DFT results

According to r²SCAN + spin-orbit coupling, holes in monoclinic InGa<sub>2</sub>N<sub>3</sub> (indium gallium nitride) in Cc (remark: The undoped crystal's own electrons and holes change the coefficient by 10 μV/K or more up to 10¹⁸ per cm³ at 900 K, and the second set's often at heavier doping and lower temperature too. Those values hang on the gap, and on giving electrons and holes the same relaxation time. r2SCAN usually makes a gap too narrow. HSE06 gives these bands a gap of 1.92 eV) has a Seebeck coefficient at 900 K (doping 1e+18 per cm³) of 758 μV/K, a Seebeck coefficient at 900 K (doping 1e+19 per cm³) of 574 μV/K, a Seebeck coefficient at 900 K (doping 1e+20 per cm³) of 377 μV/K and a Seebeck coefficient at 900 K (doping 1e+21 per cm³) of 187 μV/K.